Computed values

compound, space group, case, lab value, functional, remark, result
CrNi2, I4/mmm, -, -, r2SCAN+rVV10, -, density of states within about 0.2 eV of the Fermi energy 1.097 states/eV per atom; Fermi velocity averaged over the Fermi surface 2.970 10⁵ m/s
Sr4NbSb3O14, Cm, -, -, GGA-PBEsol, doubtful: the cell and its end members may not have kept one structure, mixing energy relative to Sr2Nb2O7 and Sr2Sb2O7 in the Cmc21 structure -6.744 meV/atom
RbBi2, Fd-3m, "neutral rubidium vacancy (VRb), Bi-rich environment, 24 atoms per supercell", -, optB88-vdW, doubtful: it includes the strain energy of another functional's geometry, E_form 0.77 eV
AgZn2InS4, I-42m, "arsenic-for-sulfur substitution (AsS), site fraction 1/16", undoped Ag0.5In0.5ZnS2 (alloy): optical gap = 1.95 eV (solid solution of ZnS and AgInS2), HSE, "doubtful: a missing or small moment may come from starting with too little spin, or none", computed largest energy gap near the Fermi level 1.263 eV; computed highest occupied to lowest unoccupied eigenvalue gap 0.000 eV
MgLa2SiO6, I4/m, "(100) surface, 8.0 Å film", -, HSE, -, conduction band minimum below the vacuum level 1.74 eV
(11-20) CaZnPH surface, P6_3mc, 6.0 Å slab, -, r2SCAN+rVV10, -, ionization potential (IP) 4.42 eV
ZrTi3N4, I4/mmm, "boron-for-nitrogen substitution (BN) (next to 4 Ti and 2 Zr), site fraction 1/16", -, DFT-LDA, -, density of states within about 0.4 eV of the Fermi energy 0.393 states/eV per atom
Rh2AgSi, P4/mmm, "germanium-for-silicon substitution (GeSi), site fraction 1/8", -, optB86b-vdW, -, density of states within about 0.4 eV of the Fermi energy 0.494 states/eV per atom